First-principles data

formula & symmetry & case & theory & remark & surface energy per unit area [J/m2] \\
\hline
AgF2H & R-3m & (11-20) surface, 7.4 Å film & PBEsol & - & 0.18 \\
Ga3InN3As & Cm & (010)-oriented surface, 5.2 Å film & r2SCAN+D4 & - & 0.93 \\
CuAu & Pm-3m & (110)-oriented surface, 8.6 Å film & EAM (force field) & - & 1.32 \\
CoMgK2H6 & P-3m1 & (11-20)-oriented surface, 8.6 Å film & HSE06 & doubtful: it includes the strain energy of another functional's geometry & 0.17 \\